formula; case; method; remark; result
m-ZrO2(-111) hydroxylated with 4.5 bridging OH nm⁻²; "reaction O-H* + MoO2Cl2 → O-MoO2Cl* + HCl at a full inhibitor layer of butylphosphonic acid (bound by BuPO3H2 + OH* → PC4H10O3* + H2O; 4.5 per nm²), 1.33 nm² slab cell, gas phase at 10 Pa"; transition-state theory on HSE06-D3(BJ)//r2SCAN+rVV10; "not checked against measurements; from a constrained structure, not a true saddle; the final products' energy is unknown; the reference layer relaxed to a lower form; with estimated vibrations"; "log10 of the net rate per site in s⁻¹ at 250 °C, ignoring competing reactions -30.6; log10 of the net rate per site in s⁻¹ at 400 °C, ignoring competing reactions -24.1; log10 of the net rate per site in s⁻¹ at 550 °C, ignoring competing reactions -20.0"
NH2/NH-terminated amorphous Si3N4 (4.3 NH2/nm², 4.3 NH/nm²); "reaction N-H* + Ru(tmm)(CO)3 → N-Ru(CO)3(tmm·H)* (Ru(tmm)(CO)3 = tricarbonyl(trimethylenemethane)ruthenium) at a full inhibitor layer of methanesulfonic acid (bound by MeSO3H + NH2* → CH3SO3* + NH3; 3.4 per nm²), less one molecule per cell,, 1.16 nm² slab cell, gas phase at 10 Pa"; transition-state theory on optB88-vdW//r2SCAN+rVV10; "not checked against measurements; its edge-sharing tetrahedra may be unusually reactive; one patch of a glass that a learned potential made; the product can fall back, so it assumes a further step that takes 1 s; the slab has a lower form; with estimated vibrations"; "log10 of the net rate per site in s⁻¹ at 150 °C, ignoring competing reactions -20.5; log10 of the net rate per site in s⁻¹ at 250 °C, ignoring competing reactions -19.2; log10 of the net rate per site in s⁻¹ at 350 °C, ignoring competing reactions -18.2"
clean Ru(0001) surface; "reaction [C2H5O]* + Ru(chd)(CO)3 → [C2H5O]Ru(chd)(CO)2* + CO (Ru(chd)(CO)3 = tricarbonyl(1,3-cyclohexadiene)ruthenium) at a full inhibitor layer of ethanol (bound by EtOH → C2H5O* + ½ H2; 5.7 per nm²), 1.57 nm² slab cell, gas phase at 10 Pa"; transition-state theory on optB88-vdW//r2SCAN+rVV10; "not checked against measurements; a spectator ligand has slipped on or left its metal; from a constrained structure, not a true saddle; the top may be a constrained point on the way into the layer; with estimated vibrations"; "log10 of the net rate per site in s⁻¹ at 150 °C, ignoring competing reactions -27.6; log10 of the net rate per site in s⁻¹ at 250 °C, ignoring competing reactions -23.0; log10 of the net rate per site in s⁻¹ at 350 °C, ignoring competing reactions -19.8"
clean a-HfO2 surface; "reaction [C2H6N]* + MoO2Cl2 → Cl* + [C2H6N]MoO2Cl at a full inhibitor layer of (dimethylamino)trimethylsilane (bound by SiMe3(NMe2) → SiC3H9* + C2H6N*; 0.8 per nm²), 1.19 nm² slab cell, gas phase at 10 Pa"; transition-state theory on r2SCAN+rVV10; "not checked against measurements; from a constrained structure, not a true saddle; in the adsorbed product the ligand only bridges to the surface; one patch of a glass that a learned potential made; with estimated vibrations"; "log10 of the net rate per site in s⁻¹ at 250 °C, ignoring competing reactions 1.3; log10 of the net rate per site in s⁻¹ at 400 °C, ignoring competing reactions 2.1; log10 of the net rate per site in s⁻¹ at 550 °C, ignoring competing reactions 1.8"